At the MACE-MPA-0 (machine-learned potential) level, a V$_\text{Li}^{×}$ center in intermetallic LiCu$_{3}$ [No. 139] (32-atom simulation cell, Cu-rich chemical potentials) shows a formation energy of 1.08 eV.
At the PBE+D3(BJ) level, a neutral H interstitial in TiVI6 [P-31m] (24-atom cell, from the pure elements) shows a formation energy of 0.93 eV.
At the SevenNet-0 (machine-learned potential) level, a neutral K vacancy in K2CaC2O6 [R-3m] (33-atom cell, from the pure elements) shows a formation energy of 3.27 eV.
According to PBE, a V$_\text{In}^{×}$ center (site 1 of 2) in scandium indium nitride (ScInN$_{2}$) [No. 10] (vs. pure elements, 24 atoms/cell) (remark: doubtful: it includes the strain energy of another functional's geometry) has a formation energy of 4.19 eV.
According to LDA, a neutral Cd vacancy in Cd2ZnS2Se [I-4m2] (30-atom cell, from the pure elements) has a formation energy of 3.10 eV.
At the PBE+D3(BJ) level, a neutral Se-on-S antisite (site 1 of 2) in W3MoS4Se4 [Pmm2] (24-atom cell, from the pure elements) shows a formation energy of 0.55 eV.
At the SevenNet-0+D3(BJ) (machine-learned potential) level, a V$_\text{S}^{×}$ center (next to 3 Ga) in Ga$_{3}$InS$_{2}$Se$_{2}$ [No. 156] (vs. pure elements, 32 atoms/cell) shows a formation energy of 2.50 eV.
According to LDA, a Cu$_\text{Li}^{×}$ center in lithium copper gallium sulfide (LiCuGa$_{2}$S$_{4}$) [No. 121] (vs. pure elements, 32 atoms/cell) (remark: doubtful: it includes the strain energy of another functional's geometry) has a formation energy of 1.92 eV.
According to PBE+D3(BJ), a V$_\text{Se}^{×}$ center (site 2 of 2) in S$_{5}$Se$_{3}$Sn$_{4}$ [No. 8] (vs. pure elements, 24 atoms/cell) has a formation energy of 1.51 eV.
According to PBEsol, an In$_\text{Al}^{×}$ center in AlInPSb [No. 25] (vs. pure elements, 32 atoms/cell) has a formation energy of 0.36 eV.
According to r2SCAN, a V$_\text{Ga}^{×}$ center (site 1 of 3) in indium gallium aluminum phosphide (InGa$_{3}$AlP$_{5}$) [No. 160] (vs. pure elements, 40 atoms/cell) (remark: doubtful) has a formation energy of 4.52 eV.
According to PBE+D3(BJ), a neutral W vacancy in WMoSSe3 [P3m1] (under -2% of biaxial strain in the (0001) plane, 24-atom cell, from the pure elements) has a formation energy of 5.32 eV.
At the MS2 level, a V$_\text{N}^{×}$ center (next to 3 Al and 3 Ga) in gallium aluminum nitride (GaAl$_{2}$N$_{3}$) [No. 164] (vs. pure elements, 24 atoms/cell) (remark: doubtful: it includes the strain energy of another functional's geometry) shows a formation energy of 4.11 eV.
According to PET-MAD-S 1.6+D3(BJ) (machine-learned potential), a V$_\text{S}^{×}$ center in CuGaSSe [No. 24] (vs. pure elements, 32 atoms/cell) has a formation energy of 3.17 eV.
According to PBE+D3(BJ), a V$_\text{Nb}^{×}$ center (next to 6 P) in BrNbP [No. 187] (referenced to the elemental phases, 24 atoms per supercell, biaxial ε$_{∥}$ = -0.75% in (0001)) has a formation energy of 2.18 eV.
According to PBEsol, a V$_\text{As}^{×}$ center (site 4 of 4) in Al$_{3}$As$_{4}$B [No. 160] (vs. pure elements, 32 atoms/cell) (remark: doubtful) has a formation energy of 3.40 eV.
According to PBE, a H$_\text{i}^{×}$ center in AsBC$_{2}$ [No. 25] (referenced to the elemental phases, 32 atoms per supercell, biaxial ε$_{∥}$ = +1% in (100)) (remark: doubtful: it includes the strain energy of another functional's geometry) has a formation energy of 0.17 eV.
According to PBE, a V$_\text{Ir}^{×}$ center in intermetallic MoIr [No. 166] (32-atom simulation cell, Ir-rich chemical potentials) (remark: doubtful: it includes the strain energy of another functional's geometry) has a formation energy of 3.08 eV.
According to LDA, a S$_\text{Se}^{×}$ center (site 1 of 2) in SSeZn$_{2}$ [No. 156] (vs. pure elements, 32 atoms/cell) (remark: doubtful: it includes the strain energy of another functional's geometry) has a formation energy of -0.41 eV.
At the LDA level, a Ta$_\text{V}^{×}$ center in tantalum vanadium carbide (TaVC) [No. 156] (vs. pure elements, 27 atoms/cell) (remark: doubtful: it includes the strain energy of another functional's geometry) shows a formation energy of -0.33 eV.
At the PET-MAD-S 1.6 (machine-learned potential) level, a Br$_\text{Te}^{×}$ center in Br$_{2}$Hg$_{3}$Te$_{2}$ [No. 199] (vs. pure elements, 28 atoms/cell) shows a formation energy of 0.09 eV.
At the PBE level, a C$_\text{i}^{×}$ center in palladium nickel silicide (PdNiSi$_{4}$) [No. 166] (vs. pure elements, 24 atoms/cell) (remark: doubtful: it includes the strain energy of another functional's geometry) shows a formation energy of 2.78 eV.
According to PBEsol, a V$_\text{Al}^{×}$ center in hcp aluminium (vs. pure elements, 72 atoms/cell) (remark: doubtful) has a formation energy of 0.70 eV. In experiments on Al (fcc, Fm-3m), the vacancy formation energy is 0.68 eV (muon trapping).
At the r2SCAN level, a S$_\text{i}^{×}$ center in kappa-phase Hf$_{9}$SW$_{4}$ (vs. pure elements, 28 atoms/cell) (remark: doubtful: it includes the strain energy of another functional's geometry) shows a formation energy of -2.55 eV.